ωB97M-V/SMD//B3LYP-D4 with no outer waters gives [Co(C<sub>6</sub>H<sub>4</sub>O<sub>2</sub>)<sub>2</sub>]²⁻(aq) (distorted tetrahedral, quartet, ligand bound by 4 phenolic O; ligand, in any protonation state: catecholate) a lowest Wiberg bond order from Co to the ligand's phenolic O of 0.26 and a highest Wiberg bond order from Co to the ligand's phenolic O of 0.27.